Within SevenNet-0 (machine-learned potential), hexagonal Ti4InSn (space group P-6m2) is found to have a c44 of 13.69 GPa, a Hill-averaged Poisson ratio of 0.415, a polycrystalline longitudinal elastic wave velocity vl of 4.765 km s⁻¹, a speed of sound (shear waves, polycrystal) of 1.813 km s⁻¹ and a θD from elastic constants of 231.2 K.